Simulation summary

- Cr3KO8 (space group C2/m, #12), FM spin arrangement: GGA-PBE formation energy per atom -1.94 eV atom⁻¹